First-principles data

low quartz (SiO2), O(i)-S(O), charge +1, spin 1/2, about C1 symmetry by DD-PBE0 on HSE06 geometries → spin population summed over all O atoms 0.28 electrons, spin population summed over all S atoms 0.71 electrons, spin population summed over all Si atoms 0.00 electrons
monoclinic ZrO2 (P21/c), S on O's site, charge +3, spin 1/2, on the O site with 3 Zr at a mean 2.09 Å, about C1 symmetry by PBEsol on HSE06 geometries (remark: this charge is never the stable one) → spin population summed over all O atoms 0.47 electrons, spin population summed over all S atoms 0.47 electrons, spin population summed over all Zr atoms 0.06 electrons